Simulation summary

When B1 InN (on the lattice of ZrN) is calculated with PBE, the bulk modulus B is 222 GPa. Experiment gives unstrained InN (rocksalt, Fm-3m) a bulk modulus of 170 GPa.

We ran TPSS on TaSi4C5 (R3m) and found that its electronic DOS in a window of about ±0.2 eV centered on the Fermi energy is 0.263 states/eV per atom.